With r2SCAN+rVV10, we obtain for Hf(MeCp)2Me(OMe) adsorbed on bare Mo(110) (molecular adsorbate, areal density 0.65 nm⁻²) (remark: partly dissociated, with a bond stretched by over 18%; at best metastable, as a reacted form is lower in r2SCAN+rVV10) a surface preparation energy (distortion to the adsorption geometry) of 0.44 eV, an energy cost of distorting the adsorbate from its free geometry to its adsorbed geometry of 3.47 eV, an interaction energy between the deformed adsorbate and the deformed surface of -6.29 eV and a non-local dispersion part of the adsorption energy of -1.37 eV. Calculations on BF3 adsorbed on TiN(111) terminated by a NH monolayer that continues the N sublattice (molecular adsorbate, areal density 1.08 nm⁻²) with r2SCAN+rVV10 (remark: an idealized termination) yield a surface preparation energy (distortion to the adsorption geometry) of 1.19 eV, an energy cost of distorting the adsorbate from its free geometry to its adsorbed geometry of 1.97 eV, an interaction energy between the deformed adsorbate and the deformed surface of -4.03 eV, a non-local dispersion part of the adsorption energy of -0.24 eV, an adsorption-induced change in zero-point energy of 0.02 eV and a highest adsorbate harmonic frequency of 1071 cm-1. Calculations on GeCl4 adsorbed on Ru(0001), with a full layer of H in fcc hollows (coverage 0.99 per nm², intact) with r2SCAN+rVV10 yield a surface preparation energy (distortion to the adsorption geometry) of 0.00 eV, an energy cost of distorting the adsorbate from its free geometry to its adsorbed geometry of 0.00 eV, an interaction energy between the deformed adsorbate and the deformed surface of -0.46 eV, a non-local dispersion part of the adsorption energy of -0.37 eV, an adsorption-induced change in zero-point energy of 0.01 eV and a highest adsorbate harmonic frequency of 451 cm-1. With r2SCAN+rVV10, we obtain for adsorbed PH3 on the clean p(2×2)-reconstructed Si0.5Ge0.5(100) surface with buckled dimers (molecular adsorbate, areal density 0.82 nm⁻²) (remark: one random arrangement of the alloy) a surface preparation energy (distortion to the adsorption geometry) of 0.17 eV, an energy cost of distorting the adsorbate from its free geometry to its adsorbed geometry of 0.15 eV, an interaction energy between the deformed adsorbate and the deformed surface of -1.59 eV, a non-local dispersion part of the adsorption energy of -0.17 eV, an adsorption-induced change in zero-point energy of 0.09 eV and a highest adsorbate harmonic frequency of 2459 cm-1. Calculations on ZnMe2 adsorbed on bare wurtzite ZnO(10-10) (molecular adsorbate, areal density 0.75 nm⁻²) with r2SCAN+rVV10 (remark: at best metastable, as a reacted form is lower in r2SCAN+rVV10) yield a surface preparation energy (distortion to the adsorption geometry) of 0.46 eV, an energy cost of distorting the adsorbate from its free geometry to its adsorbed geometry of 0.65 eV, an interaction energy between the deformed adsorbate and the deformed surface of -2.53 eV and a non-local dispersion part of the adsorption energy of -0.34 eV. Calculations on atomic O adsorbed on amorphous Si2N2O with 1.7 NH2, 3.4 OH and 3.4 NH per nm² (coverage of 0.85 nm⁻²) with r2SCAN+rVV10 (remark: one small patch, and a learned potential made the glass; the surface is metastable, as it has a lower form; a bond of the surface opens) yield a surface preparation energy (distortion to the adsorption geometry) of 2.14 eV, an interaction energy between the deformed adsorbate and the deformed surface of -5.60 eV, a non-local dispersion part of the adsorption energy of -0.12 eV, an adsorption-induced change in zero-point energy of 0.10 eV and a highest adsorbate harmonic frequency of 931 cm-1. Calculations on ZnCl2 adsorbed on hydroxylated bixbyite In2O3(111), with 3.4 bridging OH per nm² (coverage 0.56 per nm², intact) with r2SCAN+rVV10 (remark: a bond of the surface opens) yield a surface preparation energy (distortion to the adsorption geometry) of 1.58 eV, an energy cost of distorting the adsorbate from its free geometry to its adsorbed geometry of 1.42 eV, an interaction energy between the deformed adsorbate and the deformed surface of -5.48 eV, a non-local dispersion part of the adsorption energy of -0.35 eV, an adsorption-induced change in zero-point energy of 0.02 eV and a highest adsorbate harmonic frequency of 376 cm-1. Calculations on SiMe2(NMe2)2 adsorbed on amorphous HfO2 with 6.7 OH per nm² (molecular adsorbate, areal density 0.84 nm⁻²) with r2SCAN+rVV10 (remark: one small patch, and a learned potential made the glass) yield a surface preparation energy (distortion to the adsorption geometry) of 0.33 eV, an energy cost of distorting the adsorbate from its free geometry to its adsorbed geometry of 0.32 eV, an interaction energy between the deformed adsorbate and the deformed surface of -1.87 eV and a non-local dispersion part of the adsorption energy of -0.77 eV. Calculations on 2,4-dimethyl-1,3-pentadiene adsorbed on hydroxylated α-Al2O3(0001), with 15.3 bridging OH per nm² (molecular adsorbate, areal density 0.73 nm⁻²) with r2SCAN+rVV10 yield a surface preparation energy (distortion to the adsorption geometry) of 0.03 eV, an energy cost of distorting the adsorbate from its free geometry to its adsorbed geometry of 0.02 eV, an interaction energy between the deformed adsorbate and the deformed surface of -0.81 eV and a non-local dispersion part of the adsorption energy of -0.44 eV. With r2SCAN+rVV10, we obtain for tBuNHNH2 adsorbed on α-cristobalite SiO2(101) with 4.9 single silanols per nm² (molecular adsorbate, areal density 0.61 nm⁻²) a surface preparation energy (distortion to the adsorption geometry) of 0.33 eV, an energy cost of distorting the adsorbate from its free geometry to its adsorbed geometry of 0.07 eV, an interaction energy between the deformed adsorbate and the deformed surface of -1.46 eV and a non-local dispersion part of the adsorption energy of -0.23 eV. Calculations on RuCp2 adsorbed on Si(100)-(2×1), with one F on each dimer atom (coverage 0.85 per nm², intact) with r2SCAN+rVV10 (remark: the gap nearly closes, so it's sensitive to the cell and method) yield a surface preparation energy (distortion to the adsorption geometry) of 0.03 eV, an energy cost of distorting the adsorbate from its free geometry to its adsorbed geometry of 0.00 eV, an interaction energy between the deformed adsorbate and the deformed surface of -0.46 eV and a non-local dispersion part of the adsorption energy of -0.39 eV. Calculations on AsH3 adsorbate on the clean (111) surface of copper (molecular adsorbate, areal density 1.14 nm⁻²) with r2SCAN+rVV10 yield a surface preparation energy (distortion to the adsorption geometry) of 0.03 eV, an energy cost of distorting the adsorbate from its free geometry to its adsorbed geometry of 0.05 eV, an interaction energy between the deformed adsorbate and the deformed surface of -0.82 eV, a non-local dispersion part of the adsorption energy of -0.23 eV, an adsorption-induced change in zero-point energy of 0.05 eV and a highest adsorbate harmonic frequency of 2206 cm-1. Calculations on WF6/NiAl(110), clean surface (molecular adsorbate, areal density 1.08 nm⁻²) with r2SCAN+rVV10 (remark: partly dissociated, with a bond stretched by over 18%; at best metastable, as a reacted form is lower in r2SCAN+rVV10) yield a surface preparation energy (distortion to the adsorption geometry) of 0.54 eV, an energy cost of distorting the adsorbate from its free geometry to its adsorbed geometry of 6.17 eV, an interaction energy between the deformed adsorbate and the deformed surface of -8.49 eV and a non-local dispersion part of the adsorption energy of -0.47 eV. Calculations on SiI4 adsorbate on a clean CoSi2(111) substrate ending in a Si/Co/Si trilayer (molecular adsorbate, areal density 0.91 nm⁻²) with r2SCAN+rVV10 (remark: at best metastable, as a reacted form is lower in r2SCAN+rVV10) yield a surface preparation energy (distortion to the adsorption geometry) of 0.62 eV, an energy cost of distorting the adsorbate from its free geometry to its adsorbed geometry of 1.97 eV, an interaction energy between the deformed adsorbate and the deformed surface of -4.21 eV, a non-local dispersion part of the adsorption energy of -0.82 eV, an adsorption-induced change in zero-point energy of -0.02 eV and a highest adsorbate harmonic frequency of 414 cm-1. Calculations on Ta(NtBu)(NEt2)3 adsorbed on bare Cu2O(111) (molecular adsorbate, areal density 0.81 nm⁻²) with r2SCAN+rVV10 (remark: the surface is metastable, as it has a lower form) yield a surface preparation energy (distortion to the adsorption geometry) of 0.74 eV, an energy cost of distorting the adsorbate from its free geometry to its adsorbed geometry of 1.79 eV, an interaction energy between the deformed adsorbate and the deformed surface of -5.34 eV and a non-local dispersion part of the adsorption energy of -1.41 eV. Calculations on PH3 adsorbed on Cl-terminated Ge(100)-(2×1) with one Cl per dimer atom (molecular adsorbate, areal density 0.78 nm⁻²) with r2SCAN+rVV10 yield a surface preparation energy (distortion to the adsorption geometry) of 0.00 eV, an energy cost of distorting the adsorbate from its free geometry to its adsorbed geometry of 0.00 eV, an interaction energy between the deformed adsorbate and the deformed surface of -0.15 eV, a non-local dispersion part of the adsorption energy of -0.10 eV, an adsorption-induced change in zero-point energy of 0.03 eV and a highest adsorbate harmonic frequency of 2408 cm-1.